triply charged cation [Fe(C3H4N2)2(H2O)4]³⁺ in water, octahedral, sextet, ligand bound by 2 ring N, protonated at ring N ×2; ligand, in any protonation state: pyrazole by B3LYP-D4/C-PCM with no outer waters → shortest bond length from Fe to the ligand's ring N 2.031 Å, longest bond length from Fe to the ligand's ring N 2.041 Å, shortest bond length from Fe to water 2.051 Å, longest bond length from Fe to water 2.104 Å